According to r²SCAN+rVV10 with HSE06 band edges, I41/a AgTcO4(001) on R-3m Sb2Te3(0001) has a valence band offset E_v(AgTcO4) − E_v(Sb2Te3) of -2.27 eV and a conduction band offset E_c(AgTcO4) − E_c(Sb2Te3) of 0.0388 eV. At the r²SCAN+rVV10 with HSE06 band edges level, Ga2AsP(100) [zincblende (110)] on ZnGeP2(110) shows a valence band offset E_v(Ga2AsP) − E_v(ZnGeP2) of 0.226 eV and a conduction band offset E_c(Ga2AsP) − E_c(ZnGeP2) of 0.119 eV. At the r²SCAN+rVV10 with HSE06 band edges level, the LaPb3(110)/Ca3AsN(100) contact (remark: this method failed a lab check: a barrier's change between two metals on one substrate) shows an electron barrier height of 0.960 eV and a hole barrier height of 0.671 eV. At the r²SCAN+rVV10 level, PbS(110) grown on zinc-blende BN(110) shows an interface separation energy of 0.337 J/m², a shortest distance across the interface of 3.06 Å and an interfacial dipole energy of 0.0650 eV. According to HSE06 with spin–orbit coupling, the AlGaN (12.5% Al)/AlGaN (56.25% Al) interface (substrate: Al0.6875Ga0.3125N(0001)) (remark: this method failed a lab check: barrier for holes) has a valence band offset E_v(Al0.125Ga0.875N) − E_v(Al0.5625Ga0.4375N) of 0.400 eV. At the r²SCAN+rVV10 level, Ag(111) deposited on HfSiO4(101) (zircon type) (remark: this method failed a lab check: a work of adhesion's change between two substrates) shows a work of interfacial separation per unit area of 0.960 J/m², a W_ad (capped at 2γ_metal) of 0.963 J/m² and a Young–Dupré contact angle of 103 degrees. According to HSE06 with spin–orbit coupling, the CdS0.1875Se0.625Te0.1875/CdMgSe (12.5% Cd) interface (substrate: Hg0.5625Mg0.4375Se(110)) has a conduction band offset E_c(Cd0.125Mg0.875Se) − E_c(CdS0.1875Se0.625Te0.1875) of 0.839 eV, a valence band offset E_v(CdS0.1875Se0.625Te0.1875) − E_v(Cd0.125Mg0.875Se) of 0.857 eV, a calculated energy gap of CdS0.1875Se0.625Te0.1875 of 1.28 eV and a calculated energy gap of Cd0.125Mg0.875Se of 2.97 eV. At the r²SCAN+rVV10 level, SiGe(110) grown on CuInSe2(110) shows an interface separation energy of 1.66 J/m², a shortest distance across the interface of 2.35 Å and an interfacial dipole energy of 0.220 eV. According to r²SCAN+rVV10 with HSE06 band edges, SiSe2(110) on tetragonal PbTiO3(100) has a valence band offset E_v(SiSe2) − E_v(PbTiO3) of -0.328 eV and a conduction band offset E_c(SiSe2) − E_c(PbTiO3) of -0.529 eV. According to r²SCAN+rVV10, hexagonal BN(0001) grown on Ca2Sn(101) has an interface separation energy of 0.365 J/m², a shortest distance across the interface of 2.93 Å and an interfacial dipole energy of -0.932 eV. According to r²SCAN+rVV10, Pm-3m VRh3(100) on I-42d MgSiAs2(001) has a shortest distance across the interface of 2.31 Å and an interfacial dipole energy of 0.591 eV. According to r²SCAN+rVV10 with HSE06 band edges, P-3m1 ZrSe2(0001) on P-3c1 Mg4Nb2O9(0001) has a valence band offset E_v(ZrSe2) − E_v(Mg4Nb2O9) of 0.391 eV and a conduction band offset E_c(ZrSe2) − E_c(Mg4Nb2O9) of -4.01 eV.